Computed values

Task: estimate the LDA result for In2Ga2PAs2Sb (Pm) (remark: doubtful: it includes the strain energy of another functional's geometry).
Answer: mixing enthalpy with respect to Pm Ga₄PAs₂Sb and Pm In₄PAs₂Sb 18.04 meV/atom